crystal & symmetry & functional & result \\
\hline
AgCrHf & P4/nmm, #129 & MACE-MPA-0 (machine-learned potential) & elastic constant C44 26.69 GPa; Poisson's ratio (Hill average) 0.366; longitudinal speed of sound in a polycrystal 3.696 km/s; transverse speed of sound in a polycrystal 1.698 km/s; elastic Debye temperature 221.0 K \\
Nb$_2$ScSi$_2$ & P4/mbm, #127 & r²SCAN+SOC & volume 16 Å³/atom \\